First-principles data

Calculations on BaSrHgSb2 in P3m1 with PBEsol (remark: doubtful) yield a DOS near EF (about ±0.2 eV) of 0.104 states/eV per atom.
Calculations on rhombohedral Sb (at 8 GPa) with PBE (remark: doubtful) yield a DOS near EF (about ±0.2 eV) of 0.194 states/eV per atom.